Au3Pd4Sn2 [P-3m1, trigonal] (cell parameters taken from Au3In4Sn2) was studied in PBE, where its density of states within about 0.2 eV of the Fermi level equals 0.441 states/eV per atom.
titanium(II) fluoride [Fm-3m, cubic] was studied in LDA (remark: doubtful: it includes the strain energy of another functional's geometry), where its formation energy equals -2.91 eV per atom.